DFT results

amorphous InGaZnO4 of low density (4.75 g/cm³), Ga atom (bonded to 4 O; 3.70 Å from the defect) at an O vacancy (charge +2; the missing O was bonded to 1 In and 2 Zn; nearest metals In at 2.3 Å, Zn at 2.5 Å, Zn at 2.8 Å, Ga at 3.2 Å and Ga at 3.4 Å) | HSE06 on r2SCAN geometries (remark: such values missed their lab check; a learned potential made the glass; the sign means little, as η is near 1) | quadrupole coupling C_Q of ⁷¹Ga: 14.1 MHz